{"compound": "In2NP", "space_group": "Pmm2", "system": "neutral In vacancy (next to 4 P), 24-atom cell", "method": "hybrid DFT (HSE06)", "remark": "doubtful", "M_tot per cell [Bohr magnetons]": 0.000, "maximum local spin moment [Bohr magnetons]": 0.000}
{"compound": "Al4BaS7", "space_group": "Pmn21", "system": "arsenic on the sulfur site (AsS) (site 3 of 4), sublattice concentration 1/14", "method": "DFT (r2SCAN)", "M_tot per cell [Bohr magnetons]": 1, "maximum local spin moment [Bohr magnetons]": 0.388}
{"compound": "paratellurite (tellurium(IV) oxide)", "system": "iridium on the tellurium site (IrTe), 6.25% Ir substitution", "method": "DFT (r2SCAN)", "M_tot per cell [Bohr magnetons]": 1, "maximum local spin moment [Bohr magnetons]": 0.524}
{"compound": "GaIn2N3", "space_group": "R3", "system": "neutral gallium vacancy (VGa) (site 2 of 2), 24-atom supercell", "method": "vdW-DF-cx", "remark": "doubtful: the moment doesn't fit the electron count, so bands are partly filled on this k-mesh", "M_tot per cell [Bohr magnetons]": 2.75, "maximum local spin moment [Bohr magnetons]": 0.736}
{"compound": "TaVO4", "space_group": "P2/c", "system": "neutral antisite vanadium on the tantalum sublattice, 24-atom supercell", "method": "r2SCAN+D3(BJ)", "M_tot per cell [Bohr magnetons]": 8, "maximum local spin moment [Bohr magnetons]": 1.565}
{"compound": "β-selenious anhydride", "space_group": "Pmc21", "system": "niobium on the selenium site (NbSe) (site 1 of 2), sublattice concentration 1/8", "method": "r2SCAN+rVV10", "M_tot per cell [Bohr magnetons]": 1}
{"compound": "In4P2AsSb", "space_group": "P3m1", "system": "neutral indium vacancy (VIn) (next to 3 P and 1 Sb), 32-atom supercell", "method": "DFT (r2SCAN)", "remark": "doubtful: the moment doesn't fit the electron count, so bands are partly filled on this k-mesh", "M_tot per cell [Bohr magnetons]": 1.222, "maximum local spin moment [Bohr magnetons]": 0.246}
{"compound": "GaIn7Te3Se5", "space_group": "P3m1", "system": "arsenic on the selenium site (AsSe) (site 2 of 5), sublattice concentration 1/15", "method": "r2SCAN+D3(BJ)", "remark": "doubtful: the moment doesn't fit the electron count, so bands are partly filled on this k-mesh", "M_tot per cell [Bohr magnetons]": 0.556, "maximum local spin moment [Bohr magnetons]": 0.116}
{"compound": "lanthanum cobaltate (LaCoO3)", "space_group": "Pnma", "system": "chlorine on the oxygen site (ClO) (site 1 of 2), 4.17% Cl substitution", "method": "HISS", "M_tot per cell [Bohr magnetons]": 5, "maximum local spin moment [Bohr magnetons]": 2.280}
{"compound": "Mo2VCsO8", "space_group": "P-3", "system": "niobium on the molybdenum site (Nb_Mo), sublattice concentration 1/6", "method": "DFT-PBEsol", "M_tot per cell [Bohr magnetons]": 5}
{"compound": "ZnN6", "space_group": "C2", "system": "gold on the zinc site (AuZn), 12.5% Au substitution", "method": "DFT (LDA)", "M_tot per cell [Bohr magnetons]": 1, "maximum local spin moment [Bohr magnetons]": 0.360}
{"compound": "BaWO4", "space_group": "C2/c", "system": "Sb substituting for W, 1 in 4", "method": "DFT-PBEsol", "remark": "doubtful: it relaxed to a cell whose proportions differ from the given one's by over 8%", "M_tot per cell [Bohr magnetons]": 1, "maximum local spin moment [Bohr magnetons]": 0.148}
{"compound": "CuYO3", "space_group": "Pbcm", "system": "mercury on the copper site (HgCu), sublattice concentration 1/8", "method": "DFT-PBEsol", "M_tot per cell [Bohr magnetons]": 1, "maximum local spin moment [Bohr magnetons]": 0.209}
{"compound": "orthorhombic lanthanum gallium oxide", "space_group": "Pnma", "system": "carbon on the oxygen site (CO) (site 1 of 2), sublattice concentration 1/24", "method": "DFT-PBEsol", "M_tot per cell [Bohr magnetons]": 2}
{"compound": "SnGe4SiN8", "space_group": "I-4", "system": "In substituting for Ge, 1 in 8", "method": "DFT (r2SCAN)", "M_tot per cell [Bohr magnetons]": 1, "maximum local spin moment [Bohr magnetons]": 0.408}
{"compound": "kesterite copper zinc tin selenide", "system": "tungsten on the copper site (WCu) (site 1 of 2), sublattice concentration 1/8", "method": "DFT (r2SCAN)", "remark": "doubtful", "M_tot per cell [Bohr magnetons]": 0.004, "maximum local spin moment [Bohr magnetons]": 0.000}
{"compound": "discandium trisulfide (Sc2S3)", "space_group": "C2/c", "system": "neutral scandium vacancy (VSc) (site 1 of 2), 30-atom supercell", "method": "DFT (r2SCAN)", "remark": "doubtful: the moment doesn't fit the electron count, so bands are partly filled on this k-mesh", "M_tot per cell [Bohr magnetons]": 2.738, "maximum local spin moment [Bohr magnetons]": 0.395}
{"compound": "keatite (silicon(IV) oxide)", "system": "iron on the silicon site (FeSi) (site 1 of 2), sublattice concentration 1/12", "method": "DFT (r2SCAN)", "M_tot per cell [Bohr magnetons]": 4, "maximum local spin moment [Bohr magnetons]": 3.124}
{"compound": "SrMn2Sb2", "space_group": "P-3m1", "system": "Ge substituting for Sb, 1 in 12", "method": "TM", "remark": "doubtful", "M_tot per cell [Bohr magnetons]": 0.111, "maximum local spin moment [Bohr magnetons]": 4.032}
{"compound": "Ti3Si5C8", "space_group": "P3m1", "system": "P substituting for Si (site 1 of 5), 5% P", "method": "DFT (r2SCAN)", "remark": "doubtful: the run may have ended in a false, metastable or unconverged electronic or spin state", "M_tot per cell [Bohr magnetons]": 0.071}
{"compound": "cubic Rb2TiF6", "space_group": "Fm-3m", "system": "neutral Ti interstitial, 36-atom cell", "method": "DFT (r2SCAN)", "M_tot per cell [Bohr magnetons]": 4}
{"compound": "chalcopyrite silver thioaluminate", "system": "tungsten on the silver site (WAg), sublattice concentration 1/8", "method": "r2SCAN+rVV10", "M_tot per cell [Bohr magnetons]": 5, "maximum local spin moment [Bohr magnetons]": 2.702}
{"compound": "TiSi3C4", "space_group": "P3m1", "system": "vanadium on the titanium site (site 1 of 2), 12.5% V substitution", "method": "DFT (LDA)", "M_tot per cell [Bohr magnetons]": 0.969, "maximum local spin moment [Bohr magnetons]": 0.260}
{"compound": "ICl", "space_group": "Cmcm", "system": "Te substituting for I, 1 in 16", "method": "r2SCAN+D3(BJ)", "M_tot per cell [Bohr magnetons]": 1, "maximum local spin moment [Bohr magnetons]": 0.465}